SevenNet-0+D3(BJ) (machine-learned potential) run on BiSbSe2Te in C2/m, nanosheet, 1-layer slab finished: cleavage energy E_cl = 0.46 J/m²
LDA run on alpha-PbMgNa2, (10-10) face, 17.8 Å thick layer finished: electron work function = 3.16 eV
r²SCAN+D3(BJ) run on Ga3NPAs in Cm, (010) face, 7.3 Å thick layer finished: calculated band gap = 1.89 eV
GGA-PBE run on alpha-MnTe, (10-10) face, 3.7 Å thick layer (remark: not the ground state) finished: magnetization M = 2.08 μB/atom
GGA-PBE run on ZnMgO2 in Pmc21, (010) face, 5.7 Å thick layer finished: calculated band gap = 2.33 eV; vs expt.: Mg0.5Zn0.5O (alloy): band gap 4.5 eV (film)
SCAN run on potarite (PdHg) in P4/mmm, Al substituting for Hg, 1 in 16 finished: DOS within ~0.4 eV of E_F = 0.300 states/eV per atom
GGA-PBEsol run on K2AgAs in Cmcm finished: calculated width of the largest electronic gap close to E_F = 1.128 eV, calculated gap between the highest occupied and lowest unoccupied levels = 1.128 eV
r²SCAN run on Al2Au2Th in P4/nmm, neutral Au antisite on the Th site (Au(Th)), 30-atom cell, chemical potentials of the pure elements finished: ΔE_f = 3.95 eV
LAK run on C40 CrSi2 in P6222, (0001) face, 4.2 Å thick layer (remark: doubtful: it includes the strain energy of another functional's geometry) finished: surface energy = 1.99 J/m²
GGA-PBE run on CuCa2O3, thin (001)-oriented layer, slab thickness of about 12 Å finished: electron work function = 2.67 eV
HSE06@PBE run on SnGe4STe4 in Cm (remark: doubtful: the k-points may have missed a band edge, or a crossing of bands) finished: calculated width of the largest electronic gap close to E_F = 1.062 eV, calculated gap between the highest occupied and lowest unoccupied levels = 1.062 eV
GGA-PBEsol run on W4Nb in Fmmm finished: cell volume per atom = 16.0 Å^3/atom
LDA run on C15 Co2Ta in Fd-3m, substitutional Pt impurity at the Co site (Pt(Co)), 1/16 substitution (remark: doubtful: it includes the strain energy of another functional's geometry) finished: substitutional energy = -0.08 eV
optB86b-vdW run on PtSnS4 in P2/m, nanosheet, 3 layers thick finished: calculated minimum direct band gap = 1.299 eV
GGA-PBE run on GaAlP2 in P3m1, neutral Ga interstitial, 36-atom cell, from the pure elements (remark: doubtful: it includes the strain energy of another functional's geometry) finished: ΔE_f = 3.02 eV
r²SCAN+SOC run on W2MoGeSi5 in P1, Al substituting for Ge, 1 in 4 (remark: doubtful: it includes the strain energy of another functional's geometry) finished: substitutional energy = -0.78 eV